DFT results

[r²SCAN+rVV10] ZnSrBr4 [P-421c]: calculated least direct gap = 4.23 eV
[r2SCAN] NiMoSi [Pnma]: bulk modulus = 248 GPa
[r2SCAN] monoclinic CrS: calculated band gap = 0.2 eV
[r²SCAN+rVV10] LiNH3Br [P21/m]: step in the vacuum level across a free layer = 0.00 eV
[r2SCAN] Mo2Sr3O5N2 [I4/mmm]: formation energy = -2.2 eV/atom
[PBEsol] Li6KAsSe2 [R-3m], compare: mixture: volume in PBEsol = 17.78 Å³ per atom, formation energy in PBEsol = -1.006 eV per atom
[DD-r²SCANH with spin-orbit coupling] PtRb2I2Cl4 [I4/mmm]: excess of the least direct gap over the band gap by DD-r2SCANH = 0.31 eV
[r²SCAN+U] Mn3AsBr3 [Pm-3m]: formation energy = -0.8 eV/atom
[HSEsol] Au20Te3S7 [P1]: calculated least direct gap = 2.33 eV, density = 9.84 g/cm³, energy above competing phases = 44 meV/atom
[r²SCAN+rVV10] TlAg2PS4 [I-42m]: magnetic moment = 0.0 μB/atom
[r²SCAN+rVV10] Bi2LaO4Br [P4/mmm]: density = 7.99 g/cm³, energy above competing phases = -72 meV/atom, cohesive energy = 4.95 eV/atom
[r2SCAN] BaB3O5Cl [P-421m]: formation energy = -2.7 eV/atom